{"formula": "Ce4CuPt3In2 intermetallic", "sg": "Amm2, #38", "xc": "PBEsol", "remark": "doubtful: the average over energy may be far from the value at the Fermi level itself, and can even change the other way", "electronic DOS in a window of about ±0.4 eV centered on the Fermi energy [states/eV per atom]": 3.215}
{"formula": "Ru2Ni5Ge2Si2", "sg": "P3m1, #156", "case": "neutral missing nickel atom (next to 3 Ge, 5 Ni, 3 Ru and 3 Si), 33-atom cell", "xc": "PBEsol", "electronic DOS in a window of about ±0.4 eV centered on the Fermi energy [states/eV per atom]": 0.628}
{"formula": "Nb8Pd intermetallic", "sg": "I4/mmm, #139", "case": "neutral missing niobium atom (8-fold site), 27-atom cell", "xc": "r2SCAN", "electronic DOS in a window of about ±0.4 eV centered on the Fermi energy [states/eV per atom]": 0.954}
{"formula": "rubidium palladium silver fluoride Rb2PdAgF6", "sg": "I4/mmm, #139", "case": "neutral missing fluorine atom (site 1 of 2), 30-atom cell", "xc": "r2SCAN", "electronic DOS in a window of about ±0.4 eV centered on the Fermi energy [states/eV per atom]": 0.223}
{"formula": "Ag3Ga2Al6", "sg": "R-3m", "xc": "LDA", "remark": "doubtful", "electronic DOS in a window of about ±0.4 eV centered on the Fermi energy [states/eV per atom]": 0.331}
{"formula": "Be12Ti intermetallic", "sg": "I4/mmm, #139", "xc": "PBEsol", "electronic DOS in a window of about ±0.4 eV centered on the Fermi energy [states/eV per atom]": 0.205}
{"formula": "Zr5Pt3", "sg": "P63/mcm", "case": "Nb substituting for Zr (8-fold site), 1 in 20", "xc": "HISS", "electronic DOS in a window of about ±0.4 eV centered on the Fermi energy [states/eV per atom]": 0.512}
{"formula": "AgCu2I4", "sg": "I-4", "case": "Br substituting for I, 1 in 20", "xc": "r2SCAN", "electronic DOS in a window of about ±0.4 eV centered on the Fermi energy [states/eV per atom]": 0.772}
{"formula": "HfTi3Ir2Al16 intermetallic", "sg": "I4mm, #107", "xc": "r2SCAN", "electronic DOS in a window of about ±0.4 eV centered on the Fermi energy [states/eV per atom]": 0.408, "mixing enthalpy with respect to P4/mmm Hf2IrAl8 and P4/mmm Ti2IrAl8 [meV per atom]": 2.112}
{"formula": "strontium calcium niobium oxide SrCaNb2O6", "sg": "I-42m, #121", "case": "magnesium substituting for calcium, 1 in 4", "xc": "optB88-vdW", "electronic DOS in a window of about ±0.4 eV centered on the Fermi energy [states/eV per atom]": 0.310}
{"formula": "TaW2Mo intermetallic", "sg": "P4/mmm, #123", "xc": "HSE06", "electronic DOS in a window of about ±0.4 eV centered on the Fermi energy [states/eV per atom]": 0.345}
{"formula": "platinum boride Pt2B", "sg": "P6_3/mmc, #194", "case": "ruthenium substituting for platinum, 1 in 16", "xc": "PBEsol", "electronic DOS in a window of about ±0.4 eV centered on the Fermi energy [states/eV per atom]": 0.510}
{"formula": "Nb2W2Ge3Si5", "sg": "Pmm2, #25", "case": "neutral missing germanium atom (site 3 of 3), 24-atom cell", "xc": "r2SCAN", "electronic DOS in a window of about ±0.4 eV centered on the Fermi energy [states/eV per atom]": 0.373}
{"formula": "La2Cu4AlSn3 intermetallic", "sg": "C222, #21", "case": "indium substituting for tin (4-fold site), 1 in 9", "xc": "r2SCAN", "electronic DOS in a window of about ±0.4 eV centered on the Fermi energy [states/eV per atom]": 0.384}
{"formula": "zirconium titanium selenide ZrTiSe4", "sg": "P2/m, #10", "case": "hafnium substituting for zirconium, 1 in 4", "xc": "HSE06+D3(BJ)", "electronic DOS in a window of about ±0.4 eV centered on the Fermi energy [states/eV per atom]": 0.086}
{"formula": "magnetite (Fe3O4)", "sg": "Fd-3m", "case": "Re substituting for Fe (6-fold site), 16.7% Re", "xc": "r2SCAN", "remark": "doubtful", "electronic DOS in a window of about ±0.4 eV centered on the Fermi energy [states/eV per atom]": 0.570, "spin polarization ratio near the Fermi energy [%]": -97.39, "total spin magnetic moment of the cell [Bohr magnetons]": 19, "largest local spin magnetic moment μ_spin [Bohr magnetons]": 3.693}